NaAlSnTe2Se2 (C2) | SCAN | energy relative to the composition-weighted average of NaAlSnSe4 and NaAlSnTe4 in their I-4 forms -0.994 meV atom⁻¹